DFT results

r2SCAN+rVV10 gives InGa3Te4 (P21/c) a net magnetic moment μ of 0.00 μ_B/atom.

DFT-r2SCAN gives BaCu2O4 (Pnma) a net magnetic moment μ of 0.00 μ_B/atom.

DFT-r2SCAN predicts that SnGeTeS (R3m) has a net magnetic moment μ of 0.00 μ_B/atom.

DFT-r2SCAN predicts that Ca3Si2O7 (P2_1/c) has a net magnetic moment μ of 0.00 μ_B/atom.

r2SCAN+rVV10 gives AlGeAsO6 (P312) a net magnetic moment μ of 0.00 μ_B/atom.

DFT-r2SCAN gives Li7SrCo10Al12 (Amm2) a net magnetic moment μ of 0.00 μ_B/atom.

DFT-r2SCAN gives Hf24ZrSi7O64 (P-42m) a net magnetic moment μ of 0.00 μ_B/atom.

DFT-r2SCAN gives Mn4FeSb4 (C2/m) a net magnetic moment μ of 0.00 μ_B/atom.

DFT-r2SCAN gives LaY2Hf6N9 (P-31m) a net magnetic moment μ of 0.00 μ_B/atom.

DFT-r2SCAN gives PdPtSi2 (P21/m) a net magnetic moment μ of 0.00 μ_B/atom.

DFT-r2SCAN gives AgTi8P4S8 (R-3m) a net magnetic moment μ of 0.00 μ_B/atom.

HSE06+D3 gives SbAsSe3 (P2_1/c) a net magnetic moment μ of 0.00 μ_B/atom.

DFT-r2SCAN gives Hf2Nb2Ge2C3 (R-3m) a net magnetic moment μ of 0.00 μ_B/atom.

DFT-r2SCAN predicts that Lu5Pt9ZnSn4 (I-4) has a net magnetic moment μ of 0.00 μ_B/atom.

DFT-r2SCAN gives La2PdGa (Pmmn) a net magnetic moment μ of 0.00 μ_B/atom.

r2SCAN+rVV10 gives RhTeBr (Pmmn) a net magnetic moment μ of 0.00 μ_B/atom.

DFT-r2SCAN gives ScTi2GeN2 (P63mc) a net magnetic moment μ of 0.00 μ_B/atom.

DFT-r2SCAN predicts that SrHfN2 (P6_3/mmc) has a net magnetic moment μ of 0.00 μ_B/atom.

r2SCAN+U gives Ca3CoAs4O14 (C2) (remark: the magnetic order is undecided) a net magnetic moment μ of 0.14 μ_B/atom.

DFT-r2SCAN predicts that IrPd6Au2Zn9 (Cmmm) has a net magnetic moment μ of 0.00 μ_B/atom.

DFT-r2SCAN predicts that Ga4SnS7 (Pc) has a net magnetic moment μ of 0.00 μ_B/atom.

r2SCAN+rVV10 gives B3ON2F (Pnnm) a net magnetic moment μ of 0.00 μ_B/atom.

HSE06+D3 gives AgCuHgGeSe4 (I-4) a net magnetic moment μ of 0.00 μ_B/atom.

DFT-r2SCAN gives Y2Nb2O7 (I41md) a net magnetic moment μ of 0.00 μ_B/atom.